DFT results

Task: estimate the HSE06 hybrid DFT result for Er2Ni2Sn (Immm) (remark: not the ground state).
Answer: density of states within about 0.2 eV of the Fermi level 0.392 states/eV per atom, spin polarisation near the Fermi level 13.36 % and largest spin moment on one atom 3.031 μB

Q: What does PBEsol+SOC give for V3S4Se2 (P3m1)?
A: The density of states within about 0.2 eV of the Fermi level is 0.573 states/eV per atom, the largest spin moment on one atom is 0.749 μB and the largest orbital moment on one atom, in size is 0.008 μB.